DFT results

r2SCAN with semicore states run on amorphous InGaZnO4, O atom (bonded to 2 In and 2 Ga at 1.86 to 2.61 Å), defect-free, quenched sample 5 (remark: such values missed their lab check; a learned potential made the glass) finished: ¹⁷O quadrupolar coupling constant C_Q = 4.55 MHz
transition-state theory on r2SCAN+rVV10 run on SiOCH, modeled as methylated amorphous SiO2 with 2.8 Si-CH3 and 1.4 OH per nm², reaction O-H* + Ru(EtCp)2 → O-Ru(EtCp)* + EtCpH (Ru(EtCp)2 = bis(ethylcyclopentadienyl)ruthenium) at a full inhibitor layer of butyl(dimethylamino)dimethylsilane (bound by SiMe2(nBu)(NMe2) + H* → SiC6H15* + C2H7N; 0.7 per nm²), 1.45 nm² cell, gas at 10 Pa (remark: not checked against measurements; one patch of a glass that a learned potential made; the slab may have a lower form; with estimated vibrations) finished: kB T² d ln k/dT for the reaction from the adsorbed state at 250 °C = 2.58 eV, log10 of the attempt frequency for reaction from the adsorbed state in s⁻¹ at 250 °C = 13.2, log10 of the first-order rate constant for reaction of the adsorbed species, in s⁻¹, at 250 °C = -11.7, common logarithm of the rate coefficient for the reverse process (per second) at 250 °C = 6.7, Arrhenius activation energy for desorption of the gaseous product at 250 °C = 1.53 eV, log10 of the product desorption prefactor in s⁻¹ (250 °C) = 19.2